crystal; space group; system; method; energy of formation [eV per atom]
ZrTi2Sn2S10; C2/m, monoclinic; atomically thin sheet, 1 layer; r2SCAN+D3(BJ); -1.1